DFT results

crystal; symmetry; system; functional; remark; result
yttrium silver selenide (YAgSe2); No. 19; small hole polaron; r2SCAN meta-GGA; no self-trapped carrier was found; polaron self-trapping energy 0.00 eV
strontium yttrium oxide (SrY2O4); No. 227; electron self-trapping; r2SCAN meta-GGA; no self-trapped carrier was found; polaron self-trapping energy 0.00 eV
PtP2O6; No. 53; electron self-trapping; r2SCAN meta-GGA; -; "polaron self-trapping energy 1.07 eV; level depth from the CBM (E_CBM − E) 2.24 eV; strain energy of the distorted lattice 1.17 eV; hopping barrier 0.48 eV"
RhSbAs; P21/c; self-trapped electron; r2SCAN meta-GGA; no self-trapped carrier was found; polaron self-trapping energy 0.00 eV
yttrium bismuth oxide (YBiO3); No. 161; electron self-trapping; r2SCAN meta-GGA; -; "polaron self-trapping energy 0.79 eV; level depth from the CBM (E_CBM − E) 2.72 eV; strain energy of the distorted lattice 1.93 eV; hopping barrier 0.79 eV"
K3P6N11; P4132; self-trapped electron; r2SCAN meta-GGA; -; "polaron self-trapping energy 0.09 eV; level depth from the CBM (E_CBM − E) 2.55 eV; strain energy of the distorted lattice 2.46 eV"
lanthanum tungsten oxide (La6WO12); No. 148; small hole polaron; r2SCAN meta-GGA; -; "polaron self-trapping energy 0.69 eV; trap level above the valence band edge 2.01 eV; strain energy of the distorted lattice 1.32 eV"
scandium selenide (ScSe2); No. 12; small hole polaron; r2SCAN meta-GGA; no self-trapped carrier was found; polaron self-trapping energy 0.00 eV
CuAsO4; No. 12; electron self-trapping; r²SCAN+rVV10; -; "polaron self-trapping energy 0.22 eV; level depth from the CBM (E_CBM − E) 0.49 eV; strain energy of the distorted lattice 0.27 eV"
Cd3O2S; Cc; self-trapped electron; r2SCAN meta-GGA; no self-trapped carrier was found; polaron self-trapping energy 0.00 eV
Y4Ti3GeO14; R-3m; self-trapped electron; r2SCAN meta-GGA; -; "polaron self-trapping energy 0.56 eV; level depth from the CBM (E_CBM − E) 1.42 eV; strain energy of the distorted lattice 0.86 eV; hopping barrier 0.12 eV"
Al2Sn(BO3)2F2; I41/amd; self-trapped hole; r2SCAN meta-GGA; -; "polaron self-trapping energy 0.97 eV; trap level above the valence band edge 2.31 eV; strain energy of the distorted lattice 1.34 eV"
chalcopyrite-type zinc tin phosphide; -; small hole polaron; r2SCAN meta-GGA; no self-trapped carrier was found; polaron self-trapping energy 0.00 eV
Cu2CdSiSe4; No. 31; electron self-trapping; r2SCAN meta-GGA; no self-trapped carrier was found; polaron self-trapping energy 0.00 eV
1T-HfSe2; P-3m1; self-trapped hole; r²SCAN+rVV10; no self-trapped carrier was found; polaron self-trapping energy 0.00 eV
barium zinc antimonide (Ba2ZnSb2); No. 72; electron self-trapping; r²SCAN+rVV10; no self-trapped carrier was found; polaron self-trapping energy 0.00 eV
magnesium fluoride (MgF2); No. 60; electron self-trapping; r2SCAN meta-GGA; no self-trapped carrier was found; polaron self-trapping energy 0.00 eV
SrCaTeSe; No. 160; electron self-trapping; r²SCAN+rVV10; no self-trapped carrier was found; polaron self-trapping energy 0.00 eV
bismuth tin oxide (Bi12SnO20); No. 197; small hole polaron; r2SCAN meta-GGA; -; "polaron self-trapping energy 0.27 eV; trap level above the valence band edge 1.02 eV; strain energy of the distorted lattice 0.75 eV"
Cd8Te7Se; No. 216; electron self-trapping; r²SCAN+rVV10; no self-trapped carrier was found; polaron self-trapping energy 0.00 eV
WO(P2O7); No. 12; electron self-trapping; r²SCAN+rVV10; -; "polaron self-trapping energy 0.41 eV; level depth from the CBM (E_CBM − E) 1.19 eV; strain energy of the distorted lattice 0.78 eV"
Ba2ScO3F; No. 107; electron self-trapping; r2SCAN meta-GGA; no self-trapped carrier was found; polaron self-trapping energy 0.00 eV
Ag2MgSiSe3S; No. 8; electron self-trapping; r2SCAN meta-GGA; no self-trapped carrier was found; polaron self-trapping energy 0.00 eV
α-zinc diphosphide; -; electron self-trapping; r2SCAN meta-GGA; no self-trapped carrier was found; polaron self-trapping energy 0.00 eV